Calculated properties

Calculations on the reaction SiH2* → SiH* + H* (decomposition of an adsorbed fragment; the group's H moves to a surface Si atom that is two bonds from its site) bridging the two atoms of one dimer (Si and Si) on otherwise clean Si₀.₅Ge₀.₅(001)-(2×1) strained to the Si lattice constant (−2.0%) (2.36 nm² cell) with transition-state theory on r²SCAN+rVV10 (remark: this method missed its lab check on barriers; one random arrangement of the alloy) yield a log10 k (k in s⁻¹) at 400 °C of 4.9, a log10 k (k in s⁻¹) at 600 °C of 6.7, a log10 k (k in s⁻¹) at 800 °C of 7.9 and a log10 k (k in s⁻¹) at 1000 °C of 8.7.
Calculations on the etch step (*Si)Si(OH)3 + H2O(g) + NH3(g) → *SiH + NH3(g) + Si(OH)4(g) (H2O breaking the last Si-Si back bond, with NH3 as the proton's relay; once the site has reacted with 2 H2O) on Si(100)-(2×1):H with one H on each dimer atom (1.18 nm² cell) with transition-state theory on rev-vdW-DF2//r²SCAN+rVV10 (remark: r2SCAN+rVV10 missed its lab check on barriers) yield a log10 of the rate coefficient in s⁻¹ for crossing the activation barrier from the adsorbed state, 25 °C of 1.1, a log10 of the rate coefficient in s⁻¹ for crossing the activation barrier from the adsorbed state, 250 °C of 5.5 and a log10 of the rate coefficient in s⁻¹ for crossing the activation barrier from the adsorbed state, 600 °C of 7.9.
Calculations on the reaction NH2* + H* → NH3(g) (recombinative desorption) at two neighbouring top atoms (Ga-NH2 and Ga-H) on otherwise hydrogen-covered Al₀.₂₅Ga₀.₇₅N(0001) surface (H on three top atoms in four, 1.04 nm² cell) with transition-state theory on ωB97M-V//r²SCAN+rVV10 (remark: r2SCAN+rVV10 missed its lab check on barriers; one random arrangement of the alloy; the products lie above the transition state; the surface rearranged as it relaxed) yield a log10 k (k in s⁻¹) at 700 °C of 4.4, a log10 k (k in s⁻¹) at 900 °C of 6.0 and a log10 k (k in s⁻¹) at 1100 °C of 7.1.
With transition-state theory on rev-vdW-DF2//r²SCAN+rVV10, we obtain for the reaction H* + H* → H2(g) (recombinative desorption) at the two atoms of one dimer (Si-H and Si-H) on H-covered Si(001)-2×1, with one Sb atom in the nearest like top site that isn't bonded to the site (no H on Sb, 2.36 nm² cell) (remark: r2SCAN+rVV10 missed its lab check on barriers) a log10 k (k in s⁻¹) at 400 °C of -4.9, a log10 k (k in s⁻¹) at 600 °C of -0.7, a log10 k (k in s⁻¹) at 800 °C of 2.0 and a log10 k (k in s⁻¹) at 1000 °C of 3.8.
Calculations on the etch step *Al + *OH + HF(g) → *Al-F + H2O(g) (HF turning OH into H2O) on hydroxylated α-Al2O3(0001), with 5.1 terminal OH and 5.1 bridging OH per nm² (1.37 nm² cell) with transition-state theory on rev-vdW-DF2//r²SCAN+rVV10 (remark: not checked against measurements; the products lie above the transition state) yield a log10 of the rate coefficient in s⁻¹ for crossing the activation barrier from the adsorbed state, 25 °C of 9.6, a log10 of the rate coefficient in s⁻¹ for crossing the activation barrier from the adsorbed state, 250 °C of 10.8 and a log10 of the rate coefficient in s⁻¹ for crossing the activation barrier from the adsorbed state, 600 °C of 11.5.
Calculations on the reaction O-SiH3* + O3 → O-SiH2(OOOH)* (oxidant's insertion; following O-H* + SiH3(NiPr2) → O-SiH3* + HNiPr2; the grafted Si is bonded to one O of the surface) on SiO₂(101) surface (α-cristobalite) bearing 4.9 OH/nm² as single silanols (1.63 nm² cell) with transition-state theory on r²SCAN+rVV10 (remark: not checked against measurements; one determinant describes ozone poorly) yield a lg(k/s⁻¹), adsorbed state → TS, at 300 °C of 10.2 and a lg(k/s⁻¹), adsorbed state → TS, at 400 °C of 10.5.
Calculations on the reaction CH3* + H* → CH2* + H2(g) (elimination from an adsorbed fragment; the group's H leaves with the other site's H, and its C atom bonds to that site) at an atom of a step's edge and a top atom bonded to it (Si-CH3 and C-H) on H-covered 4H-SiC(0001̄) with bilayer steps, apart from the reacting sites (2.62 nm² cell) with transition-state theory on ωB97M-V//r²SCAN+rVV10 (remark: not checked against measurements) yield a log10 k (k in s⁻¹) at 1100 °C of -2.8, a log10 k (k in s⁻¹) at 1350 °C of 0.0 and a log10 k (k in s⁻¹) at 1600 °C of 2.0.
With transition-state theory on HSE06-D3(BJ)//r²SCAN+rVV10, we obtain for the reaction As (adatom) + Si (top layer) → As (top layer) + Si (adatom) (an adatom's exchange into the top layer) on bare Si(001)-(2×1) surface, biaxial strain +3.0% (2.51 nm² cell) (remark: not checked against measurements; a bare dimer is flat rather than buckled in some state; a structure isn't fully relaxed; its electronic state is in doubt; on this stretched face a flat dimer may be lower) a log10 k (k in s⁻¹) at 400 °C of 4.8, a log10 k (k in s⁻¹) at 600 °C of 6.7, a log10 k (k in s⁻¹) at 800 °C of 7.9 and a log10 k (k in s⁻¹) at 1000 °C of 8.7.
Calculations on the reaction SiH2Cl* + H* → SiH2* + HCl(g) (elimination from an adsorbed fragment; the group's Cl leaves with the other site's H) at two bonded surface atoms (Ge-SiH2Cl and Ge-H) on H-terminated Ge(110) except at the reaction site (1.36 nm² cell) with transition-state theory on r²SCAN+rVV10 (remark: not checked against measurements; the products lie above the transition state) yield a log10 k (k in s⁻¹) at 300 °C of -6.5, a log10 k (k in s⁻¹) at 400 °C of -3.6 and a log10 k (k in s⁻¹) at 500 °C of -1.5.
Calculations on the etch step *Hf + *OH + HCl(g) + H2O(g) → *Hf-Cl + H2O(g) + H2O(g) (HCl turning OH into H2O, with H2O as the proton's relay) on aminated m-HfO₂(001) (3.8 bridging NH₂/nm², 3.8 bridging OH/nm²) (1.06 nm² cell) with transition-state theory on ωB97M-V//r²SCAN+rVV10 (remark: not checked against measurements; a barrierless path may exist; the products lie above the transition state; the surface is metastable, as it has a lower form) yield a log10 of the rate coefficient in s⁻¹ for crossing the activation barrier from the adsorbed state, 25 °C of 11.0, a log10 of the rate coefficient in s⁻¹ for crossing the activation barrier from the adsorbed state, 250 °C of 11.3 and a log10 of the rate coefficient in s⁻¹ for crossing the activation barrier from the adsorbed state, 600 °C of 11.5.
With transition-state theory on r²SCAN+rVV10, we obtain for the reaction P (adatom) + As (top layer) → P (top layer) + As (adatom) (an adatom's exchange into the top layer) on clean Si(001)-2×1 whose outermost atomic layer is As (2.36 nm² cell) (remark: not checked against measurements) a log10 k (k in s⁻¹) at 400 °C of 6.3, a log10 k (k in s⁻¹) at 600 °C of 7.8, a log10 k (k in s⁻¹) at 800 °C of 8.7 and a log10 k (k in s⁻¹) at 1000 °C of 9.3.
Calculations on the reaction NH2* + H* → NH3(g) (recombinative desorption) at two neighbouring top atoms (Ga-NH2 and Ga-H) on biaxially strained (−1.5%) GaN(0001) with H termination outside the reaction site (H on three top atoms in four, 1.02 nm² cell) with transition-state theory on HSE06-D3(BJ)//r²SCAN+rVV10 (remark: r2SCAN+rVV10 missed its lab check on barriers; the products lie above the transition state; the surface rearranged as it relaxed) yield a log10 k (k in s⁻¹) at 700 °C of 4.9, a log10 k (k in s⁻¹) at 900 °C of 6.4 and a log10 k (k in s⁻¹) at 1100 °C of 7.5.
With transition-state theory on HSE06-D3(BJ)//r²SCAN+rVV10 with a ωB97M-V cluster correction, we obtain for the reaction H* + H* → H2(g) (recombinative desorption) at the two atoms of one dimer (Si-H and Si-H) on H-covered Si₀.₂₅Ge₀.₇₅(001) 2×1 surface, epitaxially strained by −3.0% to match Si (2.36 nm² cell) (remark: r2SCAN+rVV10 missed its lab check on barriers; one random arrangement of the alloy) a log10 k (k in s⁻¹) at 300 °C of -11.2, a log10 k (k in s⁻¹) at 400 °C of -7.5 and a log10 k (k in s⁻¹) at 500 °C of -4.8.
Calculations on the etch step *NbCl2 + *Cl → NbCl3(g) (the Nb is an adatom, and takes Cl from the terrace) on Nb(110) whose terrace holds 3.3 Cl atoms per nm² (1.23 nm² cell) with transition-state theory on RPBE//r²SCAN+rVV10 (remark: not checked against measurements; the products lie above the transition state) yield a log10 k for crossing the barrier at 25 °C (k in s⁻¹) of 5.7, a log10 k for crossing the barrier at 250 °C (k in s⁻¹) of 8.9 and a log10 k for crossing the barrier at 600 °C (k in s⁻¹) of 10.6.
Calculations on the etch step (*N)2(*NH)Si(OH) + HF(g) + H2O(g) → (*N)2SiF(OH)···*NH2 + H2O(g) (HF adding across the Si-N back bond (to *NH), with H2O as the proton's relay) on β-phase Si₃N₄ (0001) surface functionalized with NH₂ at 6.0 groups/nm² and NH at 6.0 groups/nm² (1.50 nm² cell) with transition-state theory on RPBE//r²SCAN+rVV10 (remark: r2SCAN+rVV10 missed its lab check on barriers; the products lie above the transition state) yield a log₁₀[k(25 °C)/s⁻¹] for reaction from the adsorbed complex of -10.2, a log₁₀[k(250 °C)/s⁻¹] for reaction from the adsorbed complex of -0.8 and a log₁₀[k(600 °C)/s⁻¹] for reaction from the adsorbed complex of 4.2.
Calculations on the reaction GeH4(g) → GeH3* + H* (dissociative adsorption) at the two atoms of one dimer (bare Si and bare Si) on clean Si₀.₇₅Ge₀.₂₅(001)-(2×1) strained to Si (−1.0%) (2.36 nm² cell) with transition-state theory on HSE06-D3(BJ)//r²SCAN+rVV10 (remark: r2SCAN+rVV10 missed its lab check on barriers; one random arrangement of the alloy) yield a lg(k/s⁻¹), adsorbed state → TS, at 800 °C of 10.5 and a lg(k/s⁻¹), adsorbed state → TS, at 1000 °C of 10.8.
Calculations on the etch step *OH + *OH → *O + H2O(g) (H2O forming from OH and a neighbouring OH; once the site has reacted with 2 HCl) on pristine (101) facet of anatase TiO₂ (1.16 nm² cell) with transition-state theory on ωB97M-V//r²SCAN+rVV10 (remark: not checked against measurements; the initial surface may have a lower form; the products lie above the transition state) yield a log10 k for crossing the barrier at 25 °C (k in s⁻¹) of -2.8, a log10 k for crossing the barrier at 250 °C (k in s⁻¹) of 3.7 and a log10 k for crossing the barrier at 600 °C (k in s⁻¹) of 7.1.
Calculations on the reaction N2H4 → NHNH2* + H* (dissociative adsorption) on bare Mo(110) facet (1.12 nm² cell) with transition-state theory on rev-vdW-DF2//r²SCAN+rVV10 (remark: r2SCAN+rVV10 missed its lab check on barriers) yield a lg(k/s⁻¹), adsorbed state → TS, at 100 °C of 7.2, a lg(k/s⁻¹), adsorbed state → TS, at 200 °C of 8.4, a lg(k/s⁻¹), adsorbed state → TS, at 300 °C of 9.1 and a lg(k/s⁻¹), adsorbed state → TS, at 400 °C of 9.7.
Calculations on the etch step *RuOF2 + *F → RuOF3(g) (the Ru is an adatom, and takes F from the terrace) on Ru(0001) with 1.0 F per nm² on its terrace (1.01 nm² cell) with transition-state theory on RPBE//r²SCAN+rVV10 (remark: not checked against measurements; a structure isn't fully relaxed; its electronic state is in doubt; the products lie above the transition state) yield a log10 k for crossing the barrier at 25 °C (k in s⁻¹) of 2.8, a log10 k for crossing the barrier at 250 °C (k in s⁻¹) of 6.9 and a log10 k for crossing the barrier at 600 °C (k in s⁻¹) of 9.0.